| compound | symmetry | functional | frequency of the lowest Γ-point optical mode (negative values denote imaginary frequencies) [cm-1] |
|---|---|---|---|
| Na₄SO₅ | No. 79 | MACE-MPA-0 (machine-learned potential) | 73.95 |